DFT (r2SCAN) gives Cl substituting for Si at the Σ11 (113)[1-10] symmetric tilt grain boundary in fluorite CoSi2 (substituting on the most compressed Si site, one solute atom per 0.94 nm²) (remark: not checked against measurements; may not be fully relaxed) a segregation energy from a substitutional site in bulk CoSi2 (negative if bound) of -0.28 eV.